H-terminated Si(110) (one H per surface Si atom), etch step (*Si)(*SiH)2SiH + HCl(g) → (*Si)(*SiH)SiHCl + *SiH2 (HCl breaking the Si-Si chain bond), 1.25 nm² cell | transition-state theory on rev-vdW-DF2//r²SCAN+rVV10 (remark: r2SCAN+rVV10 missed its lab check on barriers) | log10 of the reaction rate per free site in s⁻¹ from the gas phase at 1 Torr and 25 °C -22.4 | log10 of the reaction rate per free site in s⁻¹ from the gas phase at 1 Torr and 250 °C -11.4 | log10 of the reaction rate per free site in s⁻¹ from the gas phase at 1 Torr and 600 °C -5.3 | base-10 logarithm of the first-order rate constant in s⁻¹ for reaction of the adsorbed reactant at 25 °C -15.8
α-cristobalite SiO2(101) surface with a single-silanol density of 4.9 nm⁻², reaction O-GaMe2* + H2O → O-GaMe(OH)* + CH4 (co-reactant's ligand exchange; following O-H* + GaMe3 → O-GaMe2* + CH4; the grafted Ga is bonded to one O and one OH of the surface), 1.63 nm² cell | transition-state theory on HSE06-D3(BJ)//r²SCAN+rVV10 (remark: r2SCAN+rVV10 missed its lab check on barriers) | log10 of the reaction rate per free site in s⁻¹ from the gas at 1 Torr and 200 °C -2.0 | log10 of the reaction rate per free site in s⁻¹ from the gas at 1 Torr and 300 °C -1.5 | log10 of the reaction rate per free site in s⁻¹ from the gas at 1 Torr and 400 °C -1.0 | log₁₀ of the first-order rate constant for reaction from the adsorbed state, in s⁻¹, at 100 °C -3.7 | log₁₀ of the first-order rate constant for reaction from the adsorbed state, in s⁻¹, at 200 °C -0.5 | log₁₀ of the first-order rate constant for reaction from the adsorbed state, in s⁻¹, at 300 °C 1.5